DFT results

Formula	System	Method	Remark	Initial-state Ga 1s binding-energy shift (relative to its element's mean in the defect-free film) [eV]	Initial-state Ga 1s binding-energy shift (relative to the same atom without the defect) [eV]
amorphous InGaZnO4	Ga atom (bonded to 4 O; 3.37 Å from the defect) at an O vacancy (charge +2; the missing O was bonded to 1 In and 3 Zn; nearest metals Zn at 2.2 Å, In at 2.2 Å, Zn at 2.4 Å, Zn at 2.5 Å and Zn at 3.3 Å)	r²SCAN	not checked against measurements; a learned potential made the glass; without the cell's charged background, about 0.2 eV higher per unit of positive charge; with the core hole its sign may differ	0.08	0.13
amorphous oxide with a metal composition of In:Ga:Zn = 2:2:1	Ga atom (bonded to 4 O; 3.97 Å from the defect) at interstitial H (charge -1; as H on metal; nearest metals Ga at 1.6 Å, In at 2.5 Å, Zn at 3.3 Å, Zn at 3.3 Å and In at 3.3 Å)	r²SCAN	not checked against measurements; a learned potential made the glass; usually not the lowest form at this charge; without the cell's charged background, about 0.2 eV higher per unit of positive charge; with the core hole its sign may differ	-0.23	-0.08
amorphous In-Ga oxide (In:Ga = 1:2)	Ga atom (with a share of the trapped electrons; neighbours O at 1.88, 1.97, 1.98 and 1.99 Å; nearest metal Ga at 2.72 Å; 1.74 Å from the defect) at an O vacancy (charge 0; the missing O was bonded to 1 In and 2 Ga; nearest metals Ga at 1.6 Å, Ga at 1.7 Å, In at 2.2 Å, In at 3.3 Å and Ga at 3.5 Å)	r²SCAN	not checked against measurements; a learned potential made the glass; with the core hole its sign may differ	0.34	0.23
amorphous oxide with a metal composition of In:Ga:Zn = 1:1:2	Ga atom (bonded to 5 O; 3.65 Å from the defect) at interstitial H (charge -1; as a hydroxyl; nearest metals Zn at 2.4 Å, Zn at 2.4 Å, Zn at 2.5 Å, Ga at 2.8 Å and In at 3.0 Å)	r²SCAN	not checked against measurements; a learned potential made the glass; it may ionize in a larger cell; metals trap two of the electrons, and in HSE06 such forms are almost never as stable as charge +1; without the cell's charged background, about 0.2 eV higher per unit of positive charge; with the core hole its sign may differ	-0.33	0.03
Ga2O3 in the amorphous state	Ga atom (bonded to 6 O; 3.98 Å from the defect) at interstitial H (charge -1; as H on metal; nearest metals Ga at 1.6 Å, Ga at 1.7 Å, Ga at 2.5 Å, Ga at 2.6 Å and Ga at 3.2 Å)	r²SCAN	not checked against measurements; a learned potential made the glass; usually not the lowest form at this charge; without the cell's charged background, about 0.2 eV higher per unit of positive charge; with the core hole its sign may differ	0.04	-0.27
amorphous In-Ga-Zn oxide (In:Ga:Zn = 1:3:2)	Ga atom (bonded to 4 O; 3.14 Å from the defect) at an O vacancy holding two H (charge 0; as two H on metals; the missing O was bonded to 1 In, 1 Ga and 2 Zn; nearest metals Zn at 1.7 Å, Ga at 1.9 Å, Zn at 2.3 Å, In at 2.4 Å and Zn at 3.5 Å)	r²SCAN	not checked against measurements; a learned potential made the glass; with the core hole its sign may differ	0.02	0.04
amorphous oxide with a metal composition of In:Ga:Zn = 3:1:2	Ga atom (bonded to 4 O; 3.89 Å from the defect) at interstitial H (charge -1; as a hydroxyl; nearest metals Ga at 2.4 Å, In at 2.6 Å, In at 2.7 Å, Zn at 3.3 Å and In at 3.6 Å)	r²SCAN	not checked against measurements; a learned potential made the glass; it may ionize in a larger cell; metals trap two of the electrons, and in HSE06 such forms are almost never as stable as charge +1; without the cell's charged background, about 0.2 eV higher per unit of positive charge; with the core hole its sign may differ	0.08	-0.03
In-Ga-O in the amorphous phase (In:Ga at. ratio 1:5)	Ga atom (bonded to 5 O; to 6 O without the defect; 2.28 Å from the defect) at an O vacancy holding one H (charge +1; as H on metal; the missing O was bonded to 3 Ga; nearest metals Ga at 1.8 Å, Ga at 2.2 Å, Ga at 2.3 Å, Ga at 2.8 Å and Ga at 3.4 Å)	r²SCAN	not checked against measurements; a learned potential made the glass; without the cell's charged background, about 0.2 eV higher per unit of positive charge; with the core hole its sign may differ	-0.05	0.35
In-Ga-O in the amorphous phase (In:Ga at. ratio 3:1)	Ga atom (bonded to 4 O; 3.99 Å from the defect) at an O vacancy holding one H (charge +1; as H on metal; the missing O was bonded to 3 In and 1 Ga; nearest metals Ga at 1.7 Å, In at 2.2 Å, In at 2.5 Å, Ga at 3.3 Å and In at 3.4 Å)	r²SCAN	not checked against measurements; a learned potential made the glass; without the cell's charged background, about 0.2 eV higher per unit of positive charge; with the core hole its sign may differ	0.47	0.40
amorphous oxide with a metal composition of In:Ga:Zn = 2:1:1	Ga atom (bonded to 4 O; 3.72 Å from the defect) at interstitial H (charge -1; as H on metal; nearest metals Zn at 1.7 Å, Zn at 1.7 Å, In at 2.5 Å, Ga at 3.0 Å and Zn at 3.2 Å)	r²SCAN	not checked against measurements; a learned potential made the glass; usually not the lowest form at this charge; without the cell's charged background, about 0.2 eV higher per unit of positive charge; with the core hole its sign may differ	-0.36	-0.11
amorphous oxide with a metal composition of In:Ga:Zn = 5:1:6	Ga atom (bonded to 4 O; 3.36 Å from the defect) at interstitial H (charge +1; as a hydroxyl; nearest metals Zn at 2.6 Å, Ga at 2.7 Å, Zn at 2.8 Å, Zn at 2.8 Å and In at 2.9 Å)	r²SCAN	not checked against measurements; a learned potential made the glass; without the cell's charged background, about 0.2 eV higher per unit of positive charge; with the core hole its sign may differ	0.27	0.27
Ga-Zn-O in the amorphous phase (Ga:Zn at. ratio 5:1)	Ga atom (bonded to 5 O; 3.71 Å from the defect) at interstitial H (charge +1; as a hydroxyl; nearest metals Ga at 2.4 Å, Ga at 2.6 Å, Ga at 2.6 Å, Ga at 2.8 Å and Ga at 3.4 Å)	r²SCAN	not checked against measurements; a learned potential made the glass; includes a lasting rearrangement of the glass; without the cell's charged background, about 0.2 eV higher per unit of positive charge; with the core hole its sign may differ	0.06	0.22
amorphous oxide with a metal composition of In:Ga:Zn = 1:4:1	Ga atom (bonded to 4 O; 3.60 Å from the defect) at an O vacancy (charge 0; the missing O was bonded to 3 Ga; nearest metals Ga at 1.4 Å, Ga at 1.6 Å, Ga at 2.1 Å, Ga at 2.8 Å and Ga at 3.4 Å)	r²SCAN	not checked against measurements; a learned potential made the glass; with the core hole its sign may differ	0.47	-0.04
amorphous oxide with a metal composition of In:Ga:Zn = 1:2:1	Ga atom (bonded to 4 O; 3.69 Å from the defect) at an O vacancy holding one H (charge +1; as H on metal; the missing O was bonded to 1 In, 1 Ga and 1 Zn; nearest metals Ga at 1.7 Å, Zn at 1.9 Å, In at 2.9 Å, Zn at 3.5 Å and Ga at 3.5 Å)	r²SCAN	not checked against measurements; a learned potential made the glass; includes a lasting rearrangement of the glass; without the cell's charged background, about 0.2 eV higher per unit of positive charge; with the core hole its sign may differ	-0.02	-0.07
In-Ga-O in the amorphous phase (In:Ga at. ratio 1:1)	Ga atom (bonded to 4 O; 3.23 Å from the defect) at an O vacancy holding one H (charge -1; as H on metal; the missing O was bonded to 2 In and 1 Ga; nearest metals In at 1.8 Å, In at 2.1 Å, Ga at 2.1 Å, In at 3.7 Å and Ga at 3.7 Å)	r²SCAN	not checked against measurements; a learned potential made the glass; metals trap two of the electrons, and in HSE06 such forms are almost never as stable as charge +1; without the cell's charged background, about 0.2 eV higher per unit of positive charge; with the core hole its sign may differ	0.07	0.00
amorphous In-Ga-Zn oxide (In:Ga:Zn = 2:1:2)	Ga atom (bonded to 4 O; to 5 O without the defect; 2.36 Å from the defect) at an O vacancy (charge +2; the missing O was bonded to 2 In, 1 Ga and 1 Zn; nearest metals Zn at 2.0 Å, Ga at 2.4 Å, In at 2.4 Å, In at 2.4 Å and Zn at 3.2 Å)	r²SCAN	not checked against measurements; a learned potential made the glass; includes a lasting rearrangement of the glass; without the cell's charged background, about 0.2 eV higher per unit of positive charge; with the core hole its sign may differ	0.14	0.29
amorphous oxide with a metal composition of In:Ga:Zn = 1:1:4	Ga atom (bonded to 4 O; 3.64 Å from the defect) at an O vacancy holding two H (charge 0; as two H on metals; the missing O was bonded to 4 Zn; nearest metals Zn at 1.9 Å, Zn at 2.0 Å, Zn at 2.1 Å, Zn at 2.1 Å and Zn at 3.7 Å)	r²SCAN	not checked against measurements; a learned potential made the glass; includes a lasting rearrangement of the glass; with the core hole its sign may differ	-0.22	0.10
amorphous oxide with a metal composition of In:Ga:Zn = 4:2:3	Ga atom (bonded to 4 O; 2.51 Å from the defect) at interstitial H (charge -1; as a hydroxyl; nearest metals Zn at 2.3 Å, Ga at 2.5 Å, Zn at 2.6 Å, In at 2.8 Å and Zn at 2.9 Å)	r²SCAN	not checked against measurements; a learned potential made the glass; it may ionize in a larger cell; metals trap two of the electrons, and in HSE06 such forms are almost never as stable as charge +1; includes a lasting rearrangement of the glass; without the cell's charged background, about 0.2 eV higher per unit of positive charge; with the core hole its sign may differ	0.21	0.11
amorphous oxide with a metal composition of In:Ga:Zn = 10:1:1	Ga atom (bonded to 4 O; 3.25 Å from the defect) at interstitial H (charge +1; as a hydroxyl; nearest metals In at 2.5 Å, In at 2.6 Å, Zn at 2.8 Å, In at 3.1 Å and Ga at 3.3 Å)	r²SCAN	not checked against measurements; a learned potential made the glass; without the cell's charged background, about 0.2 eV higher per unit of positive charge; with the core hole its sign may differ	0.00	0.08
amorphous oxide with a metal composition of In:Ga:Zn = 1:3:6	Ga atom (with a share of the trapped electrons; neighbours O at 1.84, 1.86 and 1.89 Å; nearest metal Ga at 2.74 Å; 1.43 Å from the defect) at an O vacancy (charge 0; the missing O was bonded to 2 Ga and 2 Zn; nearest metals Ga at 1.4 Å, Ga at 1.6 Å, Zn at 2.1 Å, Zn at 2.5 Å and Zn at 3.3 Å)	r²SCAN	not checked against measurements; a learned potential made the glass; with the core hole its sign may differ	-0.12	0.16
amorphous In-Ga-Zn oxide (In:Ga:Zn = 2:1:3)	Ga atom (bonded to 4 O; 3.54 Å from the defect) at an O vacancy holding one H (charge +1; as H on metal; the missing O was bonded to 2 In, 1 Ga and 1 Zn; nearest metals In at 2.1 Å, In at 2.3 Å, Ga at 2.3 Å, Zn at 3.0 Å and Zn at 3.4 Å)	r²SCAN	not checked against measurements; a learned potential made the glass; without the cell's charged background, about 0.2 eV higher per unit of positive charge; with the core hole its sign may differ	0.06	0.20
amorphous oxide with a metal composition of In:Ga:Zn = 4:1:1	Ga atom (bonded to 4 O; to 5 O without the defect; 2.98 Å from the defect) at interstitial H (charge -1; as a hydroxyl; nearest metals Zn at 2.5 Å, In at 2.8 Å, In at 2.8 Å, Ga at 3.0 Å and Ga at 3.1 Å)	r²SCAN	not checked against measurements; a learned potential made the glass; it may ionize in a larger cell; metals trap two of the electrons, and in HSE06 such forms are almost never as stable as charge +1; without the cell's charged background, about 0.2 eV higher per unit of positive charge; with the core hole its sign may differ	0.15	0.03
Ga-Zn-O in the amorphous phase (Ga:Zn at. ratio 1:5)	Ga atom (bonded to 4 O; 3.33 Å from the defect) at interstitial H (charge -1; as a hydroxyl; nearest metals Zn at 2.5 Å, Zn at 2.6 Å, Zn at 2.7 Å, Zn at 3.0 Å and Zn at 3.0 Å)	r²SCAN	not checked against measurements; a learned potential made the glass; it may ionize in a larger cell; metals trap two of the electrons, and in HSE06 such forms are almost never as stable as charge +1; without the cell's charged background, about 0.2 eV higher per unit of positive charge; with the core hole its sign may differ	-0.15	0.06
amorphous Ga-Zn oxide (Ga:Zn = 1:1)	Ga atom (neighbours O at 1.77, 1.84 and 1.88 Å; H at 1.65 Å; nearest metal Zn at 2.66 Å; 1.65 Å from the defect) at an O vacancy holding two H (charge 0; as two H on metals; the missing O was bonded to 2 Ga and 2 Zn; nearest metals Ga at 1.9 Å, Zn at 2.3 Å, Zn at 2.7 Å, Zn at 3.0 Å and Ga at 3.0 Å)	r²SCAN	not checked against measurements; a learned potential made the glass; with the core hole its sign may differ	-0.39	-0.42